First-principles data

Calculations on GaTi₄C₂ [Cmcm, orthorhombic] with r2SCAN yield a mean Ti Bader volume of 10.2 Å3, a mean Ga Bader volume of 22.5 Å3 and a mean C Bader volume of 13.8 Å3.